First-principles data

crystal; system; functional; remark; ΔE(free molecule + empty glass → pre-reaction complex) [eV]
Si40O70 model of amorphous SiOₓ with x = 1.75; reaction Si-Si + HF → Si-F + H-Si of one molecule with one Si-Si bond, at one 2.38 Å bond picked as typical, with the attacked Si bonded to 3 O and 1 Si, and the leaving Si to 3 O and 1 Si at angles of 109°, 110° and 117° to the bond; rev-vdW-DF2 on r2SCAN+rVV10 geometries; "not checked against measurements; the glass is a bond-switching model"; -0.32
carbon-doped oxide (SiCOH) with one CH3 per Si (amorphous Si22C22O33H66 model); reaction Si-CH3 + HCl → Si-Cl + CH4 of one molecule with one Si-CH3 bond, at one 1.84 Å bond picked for a low transition state, with the attacked Si bonded to 3 O and 1 C, and the leaving C to 3 H and 1 Si at angles of 111°, 111° and 112° to the bond; r2SCAN on r2SCAN+rVV10 geometries; "not checked against measurements; the glass is a bond-switching model"; -0.28
phosphosilicate glass with one P to eight Si (modelled as Si32P4O74); reaction Si-O + H2 → Si-H + H-O of one molecule with one Si-O bond, at one 1.62 Å bond picked as typical, with the attacked Si bonded to 4 O, and the leaving O to 2 Si at an angle of 137° to the bond; r2SCAN on r2SCAN+rVV10 geometries; "not checked against measurements; the glass is a bond-switching model"; 0.14
borophosphosilicate glass with three B and two P to 14 Si (modelled as Si28B6P4O75); reaction Si-O + NH3 → Si-NH2 + H-O of one molecule with one Si-O bond, at one 1.66 Å bond picked for a low transition state, with the attacked Si bonded to 4 O, and the leaving O to 1 P and 1 Si at an angle of 123° to the bond; PBE0-D3(BJ) on r2SCAN+rVV10 geometries; "not checked against measurements; the glass is a bond-switching model; other bonds change too; includes a lasting rearrangement of the glass"; -0.62
densified amorphous SiO2; reaction Si-O + H2O → Si-OH + H-O of one molecule with one Si-O bond, at one 1.62 Å bond picked as typical, with the attacked Si bonded to 4 O, and the leaving O to 2 Si at an angle of 137° to the bond; rev-vdW-DF2 on r2SCAN+rVV10 geometries; "not checked against measurements; the glass is a bond-switching model; other bonds change too"; -0.31
hydrogenated amorphous SiCN with 39 atomic percent hydrogen (simulated as Si36N22C28H54); reaction Si-H + H2O → Si-OH + H2 of one molecule with one Si-H bond, at one 1.49 Å bond picked as typical, with the attacked Si bonded to 1 H, 1 N and 2 C, and the leaving H to 1 Si; PBE0-D3(BJ) on r2SCAN+rVV10 geometries; "not checked against measurements; the glass is a bond-switching model"; -0.64
amorphous SiBCN with 8% H (modelled as Si28B24N54C8H10); reaction B-N + H2O → B-OH + H-N of one molecule with one B-N bond, at one 1.49 Å bond picked as typical, with the attacked B bonded to 2 N and 1 C, and the leaving N to 1 B and 2 Si at angles of 104° and 129° to the bond; r2SCAN on r2SCAN+rVV10 geometries; "not checked against measurements; the glass is a bond-switching model; this glass's gap and easiest reactions may be those of defects"; -0.53
a-SiC:H with 42 at.% H (modeled as Si40C44H60); reaction Si-CH3 + HF → Si-F + CH4 of one molecule with one Si-CH3 bond, at one 1.86 Å bond picked as typical, with the attacked Si bonded to 4 C, and the leaving C to 3 H and 1 Si at angles of 107°, 113° and 114° to the bond; r2SCAN on r2SCAN+rVV10 geometries; "not checked against measurements; the glass is a bond-switching model"; 0.05
low-k organosilicate glass (SiCOH) with a 2:3 CH3:Si ratio (Si27C18O45H54 supercell); reaction Si-O + CH3OH → Si-OCH3 + H-O of one molecule with one Si-O bond, at one 1.62 Å bond picked as typical, with the attacked Si bonded to 4 O, and the leaving O to 2 Si at an angle of 145° to the bond; PBE0-D3(BJ) on r2SCAN+rVV10 geometries; "not checked against measurements; the glass is a bond-switching model"; -0.49
organosilicate glass (SiCOH) with CH2 as a quarter of its bridges (modelled as Si32C16O48H32); reaction Si-O + NH3 → Si-NH2 + H-O of one molecule with one Si-O bond, at one 1.62 Å bond picked for a low transition state, with the attacked Si bonded to 4 O, and the leaving O to 2 Si at an angle of 162° to the bond; r2SCAN on r2SCAN+rVV10 geometries; "not checked against measurements; the glass is a bond-switching model"; -0.07
HfSiO4 (amorphous); reaction Si-O + H2O → Si-OH + H-O of one molecule with one Si-O bond, at one 1.68 Å bond picked for a low product, with the attacked Si bonded to 4 O, and the leaving O to 2 Si at an angle of 130° to the bond; rev-vdW-DF2 on r2SCAN+rVV10 geometries; "not checked against measurements; a learned potential made the glass; other bonds change too; the search is unsure in glasses with a metal"; -1.07
fluorosilicate glass (SiOF) with 7% F (modelled as Si36F8O68); reaction Si-O + HF → Si-F + H-O of one molecule with one Si-O bond, at one 1.63 Å bond picked for a low transition state, with the attacked Si bonded to 4 O, and the leaving O to 2 Si at an angle of 132° to the bond; r2SCAN on r2SCAN+rVV10 geometries; "not checked against measurements; the glass is a bond-switching model"; -0.37
non-crystalline silicon oxycarbide containing 9 atom % C but no H (simulation cell Si42C10O64); reaction Si-O + HCl → Si-Cl + H-O of one molecule with one Si-O bond, at one 1.67 Å bond picked as typical, with the attacked Si bonded to 3 O and 1 C, and the leaving O to 2 Si at an angle of 131° to the bond; r2SCAN+rVV10; "not checked against measurements; the glass is a bond-switching model"; -0.55
amorphous SiOₓ with x = 1.5 (modelled as Si44O66); reaction Si-Si + HF → Si-F + H-Si of one molecule with one Si-Si bond, at one 2.42 Å bond picked for a low transition state, with the attacked Si bonded to 2 O and 2 Si, and the leaving Si to 2 O and 2 Si at angles of 101°, 105° and 125° to the bond; rev-vdW-DF2 on r2SCAN+rVV10 geometries; "not checked against measurements; the glass is a bond-switching model"; -0.34
amorphous hydrogenated silicon-rich nitride (SiN:H) with 13 atomic percent hydrogen (simulation cell Si52N56H16); reaction Si-H + HF → Si-F + H2 of one molecule with one Si-H bond, at one 1.49 Å bond picked for a low product, with the attacked Si bonded to 1 H and 3 N, and the leaving H to 1 Si; r2SCAN on r2SCAN+rVV10 geometries; "not checked against measurements; the glass is a bond-switching model"; -0.06
HfO2 (amorphous); reaction Hf-O + NH3 → Hf-NH2 + H-O of one molecule with one Hf-O bond, at one 2.2 Å bond picked as typical, with the attacked Hf bonded to 6 O, and the leaving O to 4 Hf at angles of 99°, 102° and 105° to the bond; PBE0-D3(BJ) on r2SCAN+rVV10 geometries; "not checked against measurements; a learned potential made the glass; other bonds change too; the search is unsure in glasses with a metal"; -0.60
Zr2Al2O7 (amorphous); reaction Al-O + NH3 → Al-NH2 + H-O of one molecule with one Al-O bond, at one 1.78 Å bond picked as typical, with the attacked Al bonded to 5 O, and the leaving O to 2 Al and 1 Zr at angles of 95° and 136° to the bond; r2SCAN on r2SCAN+rVV10 geometries; "not checked against measurements; a learned potential made the glass; other bonds change too; the search is unsure in glasses with a metal; includes a lasting rearrangement of the glass"; 1.91
Si4O5N2 (amorphous); reaction Si-O + NH3 → Si-NH2 + H-O of one molecule with one Si-O bond, at one 1.65 Å bond picked for a low transition state, with the attacked Si bonded to 2 O and 2 N, and the leaving O to 2 Si at an angle of 91° to the bond; r2SCAN+rVV10; "not checked against measurements; a learned potential made the glass"; -0.38
hydrogenated a-Si containing 10 atomic percent hydrogen (represented by H12Si108); reaction Si-Si + H2 → Si-H + H-Si of one molecule with one Si-Si bond, at one 2.44 Å bond picked as typical, with the attacked Si bonded to 4 Si, and the leaving Si to 4 Si at angles of 99°, 107° and 132° to the bond; r2SCAN on r2SCAN+rVV10 geometries; "not checked against measurements; a learned potential made the glass; some cells of the glass have a lower form"; 0.31
amorphous Al2SiO5; reaction Si-O + NH3 → Si-NH2 + H-O of one molecule with one Si-O bond, at one 1.61 Å bond picked as typical, with the attacked Si bonded to 4 O, and the leaving O to 1 Si and 1 Al at an angle of 150° to the bond; PBE0-D3(BJ) on r2SCAN+rVV10 geometries; "not checked against measurements; a learned potential made the glass; other bonds change too; the search is unsure in glasses with a metal"; 1.36
methyl-terminated OSG (SiCOH) with Me/Si ≈ 0.33 (Si30C10O55H30 cell); reaction Si-CH3 + NH3 → Si-NH2 + CH4 of one molecule with one Si-CH3 bond, at one 1.83 Å bond picked as typical, with the attacked Si bonded to 3 O and 1 C, and the leaving C to 3 H and 1 Si at angles of 109°, 111° and 112° to the bond; r2SCAN on r2SCAN+rVV10 geometries; "not checked against measurements; the glass is a bond-switching model"; -0.23
Si2N2O (amorphous); reaction Si-N + NH3 → Si-NH2 + H-N of one molecule with one Si-N bond, at one 1.72 Å bond picked as typical, with the attacked Si bonded to 4 N, and the leaving N to 3 Si at angles of 118° and 128° to the bond; rev-vdW-DF2 on r2SCAN+rVV10 geometries; "not checked against measurements; a learned potential made the glass"; 0.80
amorphous SiO2 with one OH group to six Si (modelled as Si36O75H6); reaction Si-OH + HF → Si-F + H2O of one molecule with one Si-OH bond, at one 1.62 Å bond picked for a low transition state, with the attacked Si bonded to 4 O, and the leaving O to 1 H and 1 Si at an angle of 118° to the bond; r2SCAN on r2SCAN+rVV10 geometries; "not checked against measurements; the glass is a bond-switching model"; -0.48
MgSiO3 (amorphous); reaction Mg-O + H2O → Mg-OH + H-O of one molecule with one Mg-O bond, at one 1.91 Å bond picked for a low transition state, with the attacked Mg bonded to 5 O, and the leaving O to 1 Si and 2 Mg at angles of 88° and 170° to the bond; rev-vdW-DF2 on r2SCAN+rVV10 geometries; "not checked against measurements; a learned potential made the glass; other bonds change too; the search is unsure in glasses with a metal"; -1.32